Computed values

According to HSE06, an N dangling bond (backed by two Ga and one Al) near the interface of Si3N4 on the polar faces of Al0.25Ga0.75N (0.9 Å into the Al0.25Ga0.75N from interface 2, the N face, (000-1), of Al0.25Ga0.75N against Si3N4, total charge 0, reaction: N• + H2 → N-H + H) (remark: one path at one site in one model; an end point may not be fully relaxed; not checked against measurements) has an E(separated products) − E(separated reactants) of -0.35 eV.

According to HISS, a trivalent silicon defect bonded to three oxygen atoms near the SiO₂/Si(001) interface in model 4 (3.3 Å into the amorphous SiO2 from interface 1, total charge 0, reaction: Si• + HF → Si-F + H) (remark: one path at one site in one model; not checked against measurements) has an E(separated products) − E(separated reactants) of -1.12 eV.